Computed values

| formula | symmetry | theory | magnetic moment [Bohr magnetons per atom] |
|---|---|---|---|
| TlI | I41/a | r2SCAN+rVV10 | 0.00 |
| U2Co2Sn | #127 | r2SCAN | 0.60 |